crystal, space group, functional, remark, calculated bandgap energy [eV]
TlPbErCl₆, P-31c, r2SCAN+rVV10, 4f levels left out, 4.41
K₃La₂ScSe₆, C2/m, r2SCAN+rVV10, -, 2.27
Sr3As14, P21/c, r2SCAN+rVV10, -, 1.29
Zr₄NiCu, Cmmm, DFT (r2SCAN), -, 0.00
Rb₂CuVSe₄, Fddd, hybrid DFT (HSE06), -, 1.96
MnSnBr4, C2/m, hybrid DFT (HSE06), -, 3.04
CuCdBr₄, P2₁/c, hybrid DFT (HSE06), -, 2.09
ordered Ta₀.₅Nb₀.₅Te₂, P-6m2, hybrid DFT (HSE06), -, 0.00
BiCoSbO₆, P4₂nm, hybrid DFT (HSE06), -, 0.49
Cu3Zn2, C2/m, DFT (r2SCAN), -, 0.00
Cs₄Mg₂PbSn, Amm2, hybrid DFT (HSE06), -, 0.52
CuAsS₂, Pnma, hybrid DFT (HSE06), -, 1.16
NpO₂(SeO₃), P2₁/m, hybrid DFT (HSE06), -, 3.42
K₃CeNp₂S₆, C2/m, hybrid DFT (HSE06), -, 1.64
LaNiPoO₆, C2, hybrid DFT (HSE06), -, 2.54
trirutile Fe₂TeO₆, -, hybrid DFT (HSE06), -, 3.31